W_4/W2N(001), tetragonal β-Mo2N prototype, unterminated, minimum-energy configuration found, non-reacted with the surface by r²SCAN+rVV10 (remark: this method missed its lab check; rests on an intact structure that is metastable against reacting with the surface; the slab's magnetism may be an artefact; the surface is metastable, as it has a lower form) => binding energy per atom relative to isolated adatoms (positive = bound) 0.83 eV, energy to remove one atom from the cluster as an isolated adatom 1.24 eV, formation energy per atom with respect to bulk metal 1.72 eV, average binding energy per atom of the supported cluster, free-atom reference (positive = bound) 6.63 eV, splitting energy into 2-atom + 2-atom adsorbed clusters 2.00 eV
alpha-Al2O3, Pt interstitial defect, most favourable atomic arrangement for each defect charge by hybrid DFT (HSE06) (remark: not checked against measurements) => (+1/0) defect level above the top of the valence band 4.01 eV, d(E_T − E_V)/dp, +1/0 level 22 meV/GPa, d[E_C − ε(+1/0)]/dP 29 meV/GPa
OH-covered Cu2O(100) (5.6 bridging OH per nm²), a model for native Cu oxide, reaction Zr(NMe2)4 → Zr(NMe2)3* + NMe2* (with further changes of bonds; Zr(NMe2)4 = tetrakis(dimethylamido)zirconium), surface cell area 1.43 nm², p = 10 Pa by transition-state theory on HSE06-D3(BJ)//r²SCAN+rVV10 (remark: r2SCAN+rVV10 missed its lab check on sticking probabilities; crowded by its periodic images; includes a rearrangement of the surface; the saddle may be that of another motion; with estimated vibrations) => common logarithm of the forward reaction rate coefficient (per second, from the adsorbed state) at 250 °C 6.7
R-stacked bilayer of trigonal prismatic WS2 with the top-layer anions directly above the bottom-layer metal atoms, ε_xx = ε_yy = +1%, atomic planes listed from the bottom, A/B/C for anions and a/b/c for cations by HSE06 on r²SCAN+rVV10 geometries (remark: not checked against measurements) => calculated band-gap energy 1.64 eV
gas-phase dissociation SbEt3 → SbEt2 + C2H5 by B2GP-PLYP-D3(BJ)//ωB97X-D3(BJ) (remark: not checked against measurements) => BDE(0 K) 2.33 eV
amorphous gallium-zinc oxide (1:5 Ga:Zn), Zn atom (with a share of the trapped electrons; neighbours O at 1.95 and 1.99 Å; nearest metal Zn at 2.39 Å; 1.36 Å from the defect) at an O vacancy (charge 0; the missing O was bonded to 4 Zn; nearest metals Zn at 1.4 Å, Zn at 1.9 Å, Zn at 1.9 Å, Ga at 3.3 Å and Zn at 3.5 Å) by LAK on r²SCAN geometries (remark: such values missed their lab check; a learned potential made the glass) => electric quadrupole interaction constant C_Q(⁶⁷Zn) 39.8 MHz, asymmetry parameter η of the electric field gradient tensor 0.78
H2S on an otherwise clean Al(111) surface, undissociated, 0.91 molecules/nm² by vdW-DF2 (remark: the same calculation in r2SCAN+rVV10 missed its lab check) => energy of adsorption, negative when adsorption is favorable -0.20 eV
adsorbate-free W(110) surface, ordered monolayer of the sulfonic acid C10H5F17O3S (R-SO3H → RSO3* + ½ H2, R = 1H,1H,2H,2H-perfluorodecyl), areal density 3.54 nm⁻², 1-molecule supercell by optB88-vdW on rev-vdW-DF2 geometries (remark: not checked against measurements) => average reaction energy per adsorbate (uncoated surface and gas as reference, negative = favourable) -3.61 eV
Ru(0001) (clean surface), reaction Ru(dmbd)(CO)3 → Ru(dmbd)(CO)2* + CO* (Ru(dmbd)(CO)3 = tricarbonyl(2,3-dimethylbutadiene)ruthenium) at a full inhibitor layer of trimethoxy(propyl)silane (bound by Si(nPr)(OMe)3 → SiC6H15O3* + ½ H2; 1.9 per nm²), supercell area of 1.57 nm² by r²SCAN+rVV10 (remark: not checked against measurements; from a constrained structure, not a true saddle; the inhibitors move aside, over an unknown barrier; the top may be a constrained point on the way into the layer) => ΔE‡ relative to the separated reactants 2.12 eV
cubic Sc2O3, Cu interstitial defect by r²SCAN with HSE06 band edges (remark: a further charge may be stable; a lower state may be missing; the guest may have taken a host atom's site; a charge may not be stable) => lower end of the stable charge-state range -1 e
V_O + H near the interface of a-Al2O3 on a-InGaZnO4, a-InGaZnO4 side of interface 1, d = 0.2 Å by hybrid DFT (HSE06) (remark: one site in one model; a metastable level; the passivant doesn't stay bonded at the defect; its depth differs with its charge; this method missed its lab check) => defect level (+2/+1) above E_V of a-InGaZnO4 1.29 eV
TiSi2 (space group Fddd, No. 70), diffusion of interstitial W, c > b > a by DFT (r2SCAN) (remark: not checked against measurements) => barrier to long-range 3D migration 1.37 eV, E_sol of W at the highest saddle point (μ_W = E_bulk) 4.46 eV, true interstitial energy above the ground-state configuration on a host lattice site 0.33 eV, interstitial migration energy E_m along a path that never takes a substitutional site 1.04 eV
3C-SiC (space group F-43m), O on C's site next to O on C's site, in its lowest form at each charge by DD-r²SCAN (remark: the pair may not be bound; not checked against measurements) => lowest of the three principal elastic dipole components, charge +4, Fermi level pinned to the VBM (positive = lattice dilation) -3.6 eV, P_2 (principal elastic dipole components ordered P_1 ≤ P_2 ≤ P_3, positive = expansive), q = +4, E_F = E_VBM -2.4 eV, largest principal elastic dipole component, q = +4, Fermi level referenced to and set at the VBM (positive sign for lattice dilation) 2.0 eV
bare Ru(0001) versus amorphous Si3N4 with 4.3 NH2 and 4.3 NH per nm², initial uptake of tricarbonyl(2,3-dimethylbutadiene)ruthenium with no inhibitor, precursor supplied at 10 Pa by transition-state theory on r²SCAN+rVV10 (no better than guessing on published processes) (remark: this method missed its lab check on sticking probabilities; first steps on ideal surfaces, not a film's selectivity; one patch of a glass that a learned potential made; the slab has a lower form; this approach missed its lab check on selectivity; uptake on Ru(0001) may be too high) => log10 of the relative uptake rate on Ru(0001) versus Si3N4 at 150 °C 17.0, log10 of the relative uptake rate on Ru(0001) versus Si3N4 at 250 °C 14.6, log10 of the relative uptake rate on Ru(0001) versus Si3N4 at 350 °C 12.9
amorphous oxide with a metal composition of In:Ga:Zn = 1:2:1, O atom (bonded to 2 Ga and 1 Zn; to 3 Ga without the defect; 2.30 Å from the defect) at an O vacancy (charge +2; the missing O was bonded to 3 Ga; nearest metals Ga at 2.0 Å, Ga at 2.1 Å, Ga at 2.2 Å, Zn at 2.7 Å and Zn at 3.1 Å) by DFT (r2SCAN) (remark: such values missed their lab check; a learned potential made the glass) => electric quadrupole coupling constant C_Q of the O-17 nucleus 4.99 MHz, asymmetry parameter η of the electric field gradient tensor 0.57
cubic diamond (C), Ni on a lattice site, net charge +1, 1 unpaired e⁻, 1E20 defects/cc, free-carrier scattering omitted by HSE06 (partly with r²SCAN force constants) + T-matrix and Boltzmann transport (remark: the same calculation in r2SCAN missed its lab check on dopants that give free carriers; leaves out scattering by the defect's spin or reorientation; rough, as its spin state depends on the k-points; rough, as a distortion around the defect is nearly unstable) => mode-averaged phonon-defect scattering rate at ν = 4 THz 35 ns⁻¹, mode-averaged phonon-defect scattering rate at ν = 6 THz 29 ns⁻¹, mode-averaged phonon-defect scattering rate at ν = 8 THz 280 ns⁻¹, mode-averaged phonon-defect scattering rate at ν = 12 THz 190 ns⁻¹, mode-averaged phonon-defect scattering rate at ν = 16 THz 170 ns⁻¹, mode-averaged phonon-defect scattering rate at ν = 24 THz 120 ns⁻¹
Mg-doped rutile TiO2 with 2 Mg replacing Ti and 2 O vacancies per 8 formula units, lowest-energy ordering found, stress-free lattice, symmetry P1, ideal rutile axes chosen so that a ≤ b, single domain, mechanically clamped response at 0 K by r²SCAN+rVV10 with PBEsol's Born charges and ε∞ (remark: this method missed its lab check; the rutile cell is probably only metastable; undoped rutile TiO2 comes out much too soft) => ΔD/(ε_0 ΔE) along b between E = ±1 MV/cm 25.6, electric-field-induced polarisation at 1 MV/cm along the stiffer of +b and −b 2.16 μC cm⁻², energy stored per unit volume in a 1 MV/cm field along the stiffer of the ±b directions 1.07 J/cm³, induced dipole moment per unit volume at 1 MV/cm along the dielectrically softer sense of b 2.19 μC cm⁻², energy-storage density W at E = 1 MV/cm (E ∥ b, softer polarity) 1.10 J/cm³
bare Mo(110) slab, Co atom (bonded to 7 C, and to 3 Mo of the surface) of intact adsorbed CoCp(CO)2, adsorbed at an areal density of 0.89/nm² by r²SCAN+rVV10 => shortest Co–C bond length 1.91 Å, d_max(Co–C) 2.09 Å, shortest adsorbate–surface Co–Mo distance 2.59 Å, longest Co–Mo(surf) bond length 2.78 Å, z − z(top heavy atom of the adsorbate-free surface) 2.1 Å
one N atom replacing one O atom in amorphous In-Zn oxide (In:Zn atomic ratio 1:2), oxygen position formerly bound to one zinc (1.88 Å) and two indium atoms (2.03, 2.05 Å) by DD-PBE0 (remark: a learned potential made the glass; not checked against measurements, and a related check on crystals missed; a single hole may be bound too weakly; one site in one model) => (+1/0) defect level below the bottom of the conduction band 1.06 eV, (0/-1) defect level below the bottom of the conduction band 1.00 eV, (+1/0) defect level above the top of the valence band 1.63 eV, (0/-1) defect level above the top of the valence band 1.69 eV
the gas-phase reaction AlH2(dmap) → AlH(CH3N(CH2)CH2CH(CH3)O) + H2, dmap: 1-dimethylamino-2-propoxide by transition-state theory on ωB97M-V//PBE0-D3(BJ) with Lindemann falloff (remark: this method missed its lab check on main-group rates) => log10 of the rate constant in s⁻¹ at 300 °C in 100 Pa of N2 -8.1
the reaction OH* → H* + O* on Al/Ir-terminated IrAl(110) by optB88-vdW//rev-vdW-DF2 (remark: the same calculation in rev-vdW-DF2 missed its lab check) => activation energy (E_a) relative to the adsorbed reactant state 0.86 eV
O at the Σ7 (321)[-111] symmetric tilt grain boundary in fcc Cu, 1.05 solute atoms per nm² by DFT (r2SCAN) (remark: this method missed its lab check) => minimum segregation energy over all sites, relative to the most stable bulk Cu site (negative if bound) -0.91 eV
Ba3Hg10In (space group Immm), r2SCAN structure, axes a < b < c by DFT (r2SCAN) => areal ballistic conductance for transport normal to the (001) plane 0.270 ×10¹⁵ S/m², areal ballistic conductance for transport normal to the (100) plane 0.288 ×10¹⁵ S/m², areal ballistic conductance for transport normal to the (010) plane 0.221 ×10¹⁵ S/m², areal ballistic conductance for transport normal to the (110) plane 0.280 ×10¹⁵ S/m², areal ballistic conductance for transport normal to the (101) plane 0.292 ×10¹⁵ S/m², areal ballistic conductance for transport normal to the (011) plane 0.241 ×10¹⁵ S/m²
zinc-blende GaP (space group F-43m), vacancy of P, charge -2, spin 1/2, about C2 symmetry, nucleus: P with 4 Ga at 2.34 to 2.39 Å, 4.49 Å from the atom with the most spin, mean of 2 alike by hybrid DFT (HSE06) (remark: this charge is never the stable one) => N↑ − N↓ in the atom's Voronoi cell 0.025 electrons, s-projected spin magnetization within the atom's PAW sphere 0.003 electrons, p contribution to the site's PAW-sphere spin magnetisation 0.011 electrons, d contribution to the site's PAW-sphere spin magnetisation 0.001 electrons
•Ge≡Ge3 defect near the GeO2/Ge(001) interface, 1.5 Å into the Ge from interface 2, total charge 0, reaction: Ge-H → bare Ge + H on a nearby anion by r²SCAN + harmonic transition-state theory (remark: one path at one site in one model; only H's modes are counted; no tunnelling; not checked against measurements) => k_f,H/k_f,D at 125 °C 2.2, k_f,H/k_f,D at 400 °C 1.8
single Rh atom on Se-deficient freestanding monolayer 1T-PtSe2, one Se atom removed from the top surface, adsorption site on approach from below by r²SCAN+rVV10 (remark: this method missed its lab check) => h above the central plane of the sheet -2.47 Å
aqueous cleavage of the Zn-O bond of Zn(OH)(H2O)2-OZn(OH)(H2O)2 (a cluster model of an oxide of In, Ga, Zn or Sn, such as IGZO or ITO) by acid hydrolysis with H3O⁺, 3 additional explicit water molecules, 1 M etchant, hydrolysis by PBE0-D3(BJ)/SMD//B3LYP-D4 (remark: this method missed its lab check; a structure keeps a stray imaginary mode; includes the metal's uptake of water; the metal may hold too few waters; forms with a further bridge, which can be much lower, were left out) => ΔG(separated reactants → reactant complex) at 25 °C -51.6 kJ mol⁻¹
amorphous In-Ga-Zn oxide (In:Ga:Zn = 1:3:2), O atom (bonded to 1 In and 2 Ga at 1.84 to 2.24 Å), defect-free, quenched sample 2 by HSE06 on r²SCAN geometries (remark: such values missed their lab check; a learned potential made the glass) => electric quadrupole coupling constant C_Q of the O-17 nucleus 6.34 MHz
oxygen interstitial defect in a-In-Ga-O, In/Ga = 1/2, where at net charge 0 the defect is a peroxide dumbbell, its two O ends bound to Ga at 1.90/2.05 Å and 1.97/2.01 Å respectively by DFT (r2SCAN) (remark: a learned potential made the glass; not checked against measurements, and a related check on crystals missed; a single hole may be bound too weakly; one site in one model; includes a lasting rearrangement of the glass) => (0/-1) defect level below the bottom of the conduction band 0.90 eV, (0/-1) defect level above the top of the valence band 1.09 eV
gaseous SiClBr⁻, doublet, anion of: bromochlorosilylene by ωB97X-D3(BJ) => ZPVE 0.053 eV
ZrCl4 adsorbed on α-quartz SiO2(0001) with 9.7 geminal silanols per nm², coverage 0.70 per nm², intact by RPA@PBEsol//r²SCAN+rVV10 (remark: not checked against measurements) => energy of adsorption, negative when adsorption is favorable -0.95 eV
a free-standing (111) film of 4 cation layers cut from polar orthorhombic (Pca21) HfO2, polar axis c, 1×2 cell, with 1 × (O²⁻ added on the positive face and O²⁻ taken off on the negative face) per 90 Å² cell by r²SCAN+rVV10 (remark: not checked against measurements) => average bond length of 2-fold coordinated O at the positive polar surface 2.00 Å, mean Bader charge of 2-coordinate oxygen at the positively polarised face -1.26 e, average bond length of 3-fold coordinated O at the positive polar surface 2.14 Å, mean Bader charge of 3-coordinate oxygen at the positively polarised face -1.33 e, average bond length of 4-fold coordinated O at the positive polar surface 2.21 Å, mean Bader charge of 4-coordinate oxygen at the positively polarised face -1.35 e